Simulation summary

Q: What does r2SCAN, against HSE06's band edges give for interstitial H in Ag4CdGe2S7 [Cc]?
A: The donor depth below Ec is 0.36 eV, the ionisation energy of the defect's deepest level with respect to the closer band edge is 0.36 eV, the acceptor level above the VBM is 1.49 eV and the ΔE_form(H_i, q = +1) at the VBM is 0.14 eV.

Task: estimate the r2SCAN+rVV10 result for the Ti₄SiC₂(023) surface [Cmcm].
Answer: work function Φ 3.82 eV

Task: estimate the DFT-r2SCAN result for the Li-Ir-Zn compound LiIr₂Zn₄ [I4/mmm].
Answer: elastic shear modulus 52 GPa and Young's modulus of elasticity 139 GPa

Q: What does r2SCAN+rVV10 give for TlCaBr₃ (thallium calcium bromide) [Pnma]?
A: The total magnetic moment per atom is 0.00 μB/atom.

Q: What does DFT-HSE06 give for ordered Mg₀.₈Zn₀.₂O [C2/m]?
A: The calculated lowest direct bandgap is 5.80 eV.

Task: estimate the DFT-HSE06 result for K4Zr5O12 [P-3m1].
Answer: calculated E_gap 4.61 eV

Task: estimate the the study of adsorption in BEEF-vdW (on RPBE's structures) result for the (010) surface of monoclinic Nb6C5 [C2/m].
Answer: Bayesian error estimate σ for the adsorption energy of hydrogen (BEEF-vdW) 0.07 eV, BEEF-vdW ensemble standard deviation of the OH adsorption energy 0.27 eV and BEEF-vdW ensemble uncertainty in the adsorption energy difference between H and OH 0.23 eV

Task: estimate the DFT-r2SCAN result for Ca₅Ge₃O₁₁ [P1̄] (remark: without LO-TO splitting).
Answer: ω_max(Γ) 822 1/cm

Task: estimate the DFT-r2SCAN result for Hf2TaN4 [Fd-3m].
Answer: total magnetic moment per atom 0.00 μB/atom

Task: estimate the r2SCANh result for Cr₁₁Si₂₄Te [F222].
Answer: formation energy 0.12 eV/atom

Task: estimate the an optimally tuned hybrid (PBE-based) result for CsYZnTe₃ (cesium yttrium zinc telluride) [Cmcm].
Answer: tuned percentage of short-range HF exchange 37.6 % and mean-square spread of the Wannier orbital chosen for optimal tuning 3.22 Å²

Task: estimate the r2SCAN+rVV10 result for the (010) surface of Mg7Tl5 [Cmmm].
Answer: E_surf 0.67 J m⁻²